{"formula": "La₂SnO(001)", "sg": "No. 129", "xc": "r2SCAN meta-GGA", "surface energy σ [J/m²]": 0.5}
{"formula": "In₂(CN₂)₃(13-1)", "sg": "No. 12", "xc": "r²SCAN+rVV10", "surface energy σ [J/m²]": 0.6}
{"formula": "wurtz-stannite Cu₂CdSiS₄(010)", "xc": "r²SCAN+rVV10", "surface energy σ [J/m²]": 0.4}
{"formula": "Ti₆AlSnO(101)", "sg": "No. 31", "xc": "r2SCAN meta-GGA", "surface energy σ [J/m²]": 1.7}
{"formula": "Co7Ni2", "sg": "P-31m", "case": "(2-1-12) surface", "xc": "r2SCAN meta-GGA", "surface energy σ [J/m²]": 2.5}
{"formula": "Ru₂Si(010)", "sg": "No. 62", "xc": "r2SCAN meta-GGA", "surface energy σ [J/m²]": 2.4}
{"formula": "CaLu₂Rh₂GeSi₂(001)", "sg": "No. 36", "xc": "r2SCAN meta-GGA", "surface energy σ [J/m²]": 1.1}
{"formula": "Pb₃Te₄(01-18)", "sg": "No. 166", "xc": "r²SCAN+rVV10", "remark": "perhaps lowered by a distortion", "surface energy σ [J/m²]": 0.3}
{"formula": "Mn₃FeCo₄(001)", "sg": "No. 123", "xc": "r2SCAN meta-GGA", "surface energy σ [J/m²]": 2.4}
{"formula": "Ca₄Ga₆O₁₂(O₂)", "sg": "No. 42", "case": "(311) facet", "xc": "r2SCAN meta-GGA", "remark": "may be polar", "surface energy σ [J/m²]": 1.4}
{"formula": "MnGa₃Nb₁₁WO₃₆(110)", "sg": "No. 1", "xc": "r2SCAN meta-GGA", "surface energy σ [J/m²]": 0.8}
{"formula": "Ba₂P₂S₆ (barium hexathiohypodiphosphate)", "sg": "No. 14", "case": "(10-1) facet", "xc": "r²SCAN+rVV10", "surface energy σ [J/m²]": 0.3}
{"formula": "TiNi₂Pt(221)", "sg": "No. 123", "case": "without spin polarization", "xc": "r2SCAN meta-GGA", "surface energy σ [J/m²]": 2.4}
{"formula": "CaLa₂Co₂ThO₈(102)", "sg": "No. 123", "xc": "r2SCAN meta-GGA", "surface energy σ [J/m²]": 1.0}
{"formula": "Bi₄Au₂O₉(102)", "sg": "No. 114", "xc": "r2SCAN meta-GGA", "surface energy σ [J/m²]": 0.4}
{"formula": "Tl2SiO5", "sg": "Pnnm", "case": "(110) surface", "xc": "r2SCAN meta-GGA", "surface energy σ [J/m²]": 0.6}
{"formula": "Li₄TeO₅(010)", "sg": "No. 2", "xc": "r2SCAN meta-GGA", "remark": "may be polar", "surface energy σ [J/m²]": 1.1}
{"formula": "CaY₆ThCON₆(001)", "sg": "No. 123", "xc": "r²SCAN+rVV10", "surface energy σ [J/m²]": 1.1}
{"formula": "OsIr₂(103)", "sg": "No. 139", "xc": "r²SCAN+rVV10", "surface energy σ [J/m²]": 3.2}
{"formula": "InNb5Te3", "sg": "Cm", "case": "(001) surface", "xc": "r²SCAN+rVV10", "surface energy σ [J/m²]": 0.7}
{"formula": "Na2Se2", "sg": "P63/mmc", "case": "(21-30) surface", "xc": "r²SCAN+rVV10", "surface energy σ [J/m²]": 0.5}
{"formula": "Cd₂SiSeF₆(102)", "sg": "No. 122", "xc": "r2SCAN meta-GGA", "surface energy σ [J/m²]": 0.3}
{"formula": "Na₂Li₂Cu₆Mg₂As₄S₁₃(011)", "sg": "No. 23", "xc": "r2SCAN meta-GGA", "remark": "may be polar", "surface energy σ [J/m²]": 0.4}
{"formula": "ordered In₀.₈Ga₀.₂Te(001)", "sg": "No. 63", "xc": "r²SCAN+rVV10", "surface energy σ [J/m²]": 0.1}